DFT-LDA run on trigonal IrRu (P3̄m1, no. 164) finished: mean atomic volume = 13.5 A^3/atom
DFT (r2SCAN) run on orthorhombic Ga₆AlN₃Sb₄ (Imm2, no. 44) finished: formation energy per atom = 0.06 eV/atom
hybrid DFT (HSE06) run on Sn3S2Te (Immm) (remark: doubtful: it includes the strain energy of another functional's geometry) finished: formation energy per atom = -0.26 eV/atom
DFT (r2SCAN) run on tetragonal ordered BaIn₂.₅Al₁.₅ (P4̄m2, no. 115), -0.75% biaxial strain in the (001) plane finished: unit-cell parameter a = 4.804 Å, lattice parameter c = 11.80 Å, volumetric mass density = 5.669 g cm⁻³, mean nearest-neighbour distance = 2.977 Å, shortest Al nearest-neighbour distance = 2.738 Å, maximum distance from Al to its first-shell neighbors = 2.794 Å
MACE-MPA-0 (machine-learned potential) run on V7Ag (I4/mmm) (remark: without LO-TO splitting) finished: maximum zone-center phonon frequency (no LO-TO splitting) = 229 cm-1
DFT (r2SCAN) run on orthorhombic Ta₃W₃Ru₂ (Immm, no. 71) finished: calculated band gap = 0.00 eV
PET-MAD-S 1.6 (machine-learned potential) run on orthorhombic Zr₄IrZn₃ (Pmmm, no. 47) (remark: doubtful: it relaxed to a cell whose proportions differ from the given one's by over 8%) finished: bulk modulus B = 119 GPa
DFT (PBEsol) run on tetragonal Cs₂KSnOF₅ (I4mm, no. 107) finished: elastic stiffness coefficient c33 = 55.06 GPa, elastic stiffness coefficient c44 = 14.27 GPa, isotropic Poisson ratio (VRH) = 0.279, isotropic aggregate VP = 3.496 km s⁻¹, polycrystalline transverse sound velocity = 1.936 km s⁻¹, Debye temperature from elastic constants = 238.7 K
DFT (PBEsol) run on orthorhombic CaCoCu₄O₆ (Pmm2, no. 25) finished: mean atomic volume = 10.7 A^3/atom
SOGGA run on LaY2Co2B2O3 (I4/mmm) finished: formation energy per atom = -1.89 eV/atom
PET-OMAD-S (machine-learned potential) run on orthorhombic GeSi₂O₆ (C222, no. 21), +1.6% biaxial strain in the (001) plane finished: elastic strain energy = 2.650 meV per atom, avg. in-plane stress (+ = tension) = 1.804 GPa
DFT (r2SCAN) run on Fe11Si (Cmmm), at 9 GPa finished: maximum distance from Fe to its first-shell neighbors = 2.447 Å, relative volume change = -4.411 %